Compound; Symmetry; Method; Result
CaYAuZn; P4mm; r2SCAN meta-GGA; "mean Bader basin volume V_Bader of Ca 14.9 Å3; mean Bader basin volume V_Bader of Y 16.3 Å3; mean Bader basin volume V_Bader of Au 33.1 Å3; mean Bader basin volume V_Bader of Zn 29.4 Å3"
Pd5GeP; P4/mmm; r2SCAN meta-GGA; "mean Bader basin volume V_Bader of Pd 15.5 Å3; mean Bader basin volume V_Bader of Ge 14.2 Å3; mean Bader basin volume V_Bader of P 12.3 Å3"
La2IrPdCu; P4/nmm; r2SCAN meta-GGA; "mean Bader basin volume V_Bader of La 22.3 Å3; mean Bader basin volume V_Bader of Ir 31.4 Å3; mean Bader basin volume V_Bader of Pd 25.2 Å3; mean Bader basin volume V_Bader of Cu 14.9 Å3"
CaGa₄Pt₆; P6̄m2, No. 187; r2SCAN meta-GGA; "mean Bader basin volume V_Bader of Ca 13.1 Å3; mean Bader basin volume V_Bader of Pt 20.2 Å3; mean Bader basin volume V_Bader of Ga 11.6 Å3"
LiY6In5; Cmmm; r2SCAN meta-GGA; "mean Bader basin volume V_Bader of Li 4.1 Å3; mean Bader basin volume V_Bader of Y 19.6 Å3; mean Bader basin volume V_Bader of In 38.8 Å3"
F₉K₃Na₂Rh; C2/m, No. 12; r2SCAN meta-GGA; "mean Bader basin volume V_Bader of K 19.9 Å3; mean Bader basin volume V_Bader of Na 7.7 Å3; mean Bader basin volume V_Bader of Rh 10.4 Å3; mean Bader basin volume V_Bader of F 16.0 Å3"
FeNb₃S₆; P6₃22, No. 182; r2SCAN meta-GGA; "mean Bader basin volume V_Bader of Fe 10.4 Å3; mean Bader basin volume V_Bader of Nb 13.1 Å3; mean Bader basin volume V_Bader of S 21.5 Å3"
Cu2ScGaO4; P-3m1; r2SCAN meta-GGA; "mean Bader basin volume V_Bader of Cu 15.2 Å3; mean Bader basin volume V_Bader of Sc 8.0 Å3; mean Bader basin volume V_Bader of Ga 7.5 Å3; mean Bader basin volume V_Bader of O 12.1 Å3"
Ba₂Ge₄InZn₃; P4̄m2, No. 115; r2SCAN meta-GGA; "mean Bader basin volume V_Bader of Ba 26.1 Å3; mean Bader basin volume V_Bader of Zn 17.3 Å3; mean Bader basin volume V_Bader of In 22.6 Å3; mean Bader basin volume V_Bader of Ge 25.3 Å3"
AgBa₅; P4/mmm, No. 123; r2SCAN meta-GGA; "mean Bader basin volume V_Bader of Ba 56.6 Å3; mean Bader basin volume V_Bader of Ag 46.2 Å3"
Ga₄La₃Si₆; P3̄m1, No. 164; r2SCAN meta-GGA; "mean Bader basin volume V_Bader of La 23.0 Å3; mean Bader basin volume V_Bader of Ga 18.3 Å3; mean Bader basin volume V_Bader of Si 23.4 Å3"
Pt₃Sc₄; R3̄m, No. 166; r2SCAN meta-GGA; "mean Bader basin volume V_Bader of Sc 11.2 Å3; mean Bader basin volume V_Bader of Pt 30.5 Å3"